Within r2SCAN, Al₅Sr₂Ba (space group P6₃/mmc) is found to have an incompressibility of 41 GPa.

Within r2SCAN, Li₃Nd₂B₃O₉ (space group P2₁/c) is found to have an incompressibility of 111 GPa.

MnSiO₃ (space group C2/c) was studied in r2SCAN, where its incompressibility equals 94 GPa. In the lab, it shows a bulk modulus of 88 GPa (clinopyroxene HP-C2/c, high-pressure phase).

In₂RhCa (space group Pnma) was studied in r2SCAN, where its incompressibility equals 73 GPa.

Within r2SCAN, ZnCu₃Sr₃ (space group Cmcm) is found to have an incompressibility of 38 GPa.

Within r2SCAN, Cu2Mo3Se4 (space group P-1) is found to have an incompressibility of 52 GPa.

RhNiTi₂Sb₂ (space group R3m) was studied in r²SCAN+rVV10, where its incompressibility equals 138 GPa.

Cd₂SrCl₆ (space group P-31m) was studied in r²SCAN+rVV10, where its incompressibility equals 37 GPa.